DFT results

P2/Ru(101̄5) adsorption system by optB88-vdW//rev-vdW-DF2 (remark: the same calculation in rev-vdW-DF2 missed its lab check; some starts fell apart, so it may be short-lived) → energy of formation from PH₃(g) and H₂(g) -3.92 eV
isolated neutral Ru–Cd atom pair, lowest-lying state found, measured from the free-atom dissociation limit by scalar-relativistic CCSD(T) (remark: not checked against measurements) → interatomic potential energy U(r) at r = 1.5 Å 27.73 eV, interatomic potential energy U(r) at r = 1.6 Å 18.53 eV, interatomic potential energy U(r) at r = 1.8 Å 7.626 eV, interatomic potential energy U(r) at r = 2 Å 2.782 eV, interatomic potential energy U(r) at r = 2.2 Å 0.813 eV, interatomic potential energy U(r) at r = 2.4 Å -0.097 eV